Simulation summary

Nitrogen replacing sulfur (N_S) in Al4C2SeS [I-4, tetragonal] was studied in the study of a defect (r²SCAN, against HSE06's band edges, with one trapped carrier's self-interaction removed), where its E_form (mid-gap Fermi level, growth conditions favoring the defect) equals 2.61 eV and its mid-gap defect formation energy minimised over sites and allowed chemical potentials equals 2.61 eV.
Within DFT-HSE06, BaTe4O9 [C2/c] is found to have a computed lowest direct bandgap of 4.50 eV, a computed SOC-corrected band gap of 4.31 eV, a mass density of 5.37 g/cm³ and a formation energy with respect to competing phases of -4 meV per atom.
Ag18Bi5WSe18 [P3] was studied in r²SCAN+rVV10, where its cell volume per atom equals 23.2 Å3/atom.
Within DFT-r2SCAN, the (011) surface of Gd2ZrO5 [Cmcm] is found to have an E_surf of 1.03 J m-2.
Zn3Rb2GeP4 [C222, orthorhombic] was studied in DFT-r2SCAN, where its magnetic moment equals 0.00 μ_B/atom.
Within r²SCAN+rVV10, LiCs2SbCl6 [Fm-3m, cubic] is found to have a rigidity modulus of 14 GPa and an E of 36 GPa.
Within DFT-PBEsol, anti-CdI2-type ditantalum carbide (face: (0 1 1), rich: C) is found to have a surface energy of the most stable (011) termination in the C-rich limit of 2.82 J m-2 and a WF of the (011) termination with the lowest surface energy at the C-rich chemical potential limit of 4.49 eV.
Within DFT-r2SCAN, BaSiO3 [P21/c] is found to have an E_f of -3.22 eV/atom. Experimentally, BaSiO3 (amorphous) has a formation enthalpy of -376 kcal/mol (298 K, glassy).